DFT results

formula  symmetry  method  enthalpy of mixing ΔH_mix from the P6/mmm end members SrPt3Ga2 and CaPt3Ga2 [meV/atom]
hexagonal ordered Sr0.5Ca0.5Pt3Ga2  P6/mmm, hexagonal  HSE12+SOC  0.207